Computed values

r2SCAN+D3(BJ) predicts that Mg2Al2Te4Se (P-3m1) (-1% uniaxial strain along [1-100]) has an energy relative to the unstrained structure of 0.581 meV per atom and a longitudinal stress in uniaxial tension (+) or compression (−) of -0.659 GPa. PET-OMAD-S (machine-learned potential) predicts that Na2CaPbBr6 (R3, rhombohedral) has a B0 of 21 GPa. DSH predicts that Ag2MnSiS3Se (Cm) has a magnetization M of 0.62 μB/atom. r2SCAN+rVV10 gives CdZn2In2O6 (R3m) (at 10 GPa) a calculated min. direct gap of 0.876 eV. PET-OMAD-S (machine-learned potential) predicts that Ga2Al2P3Sb (P3m1, trigonal) has a Hill-averaged shear modulus GH of 36.01 GPa, a VRH-averaged elastic modulus E of 92.22 GPa, a C11 of 115.5 GPa, a C12 of 52.38 GPa, a C13 of 37.46 GPa and a C33 of 145.0 GPa. r2SCAN-L predicts that Sr2Mn2OSe2F2 (I4/mmm, tetragonal) (under 12 GPa) has a calculated band-gap energy of 0.00 eV. r²SCAN predicts that Sr6Ca2N4Se (R3m, rhombohedral) (biaxially strained by -0.8% in the (0001) plane) has a calculated band-gap energy of 0.44 eV. BLYP gives LiRh6Si4 (P-6m2, hexagonal) a volume per atom of 14.9 Å³/atom.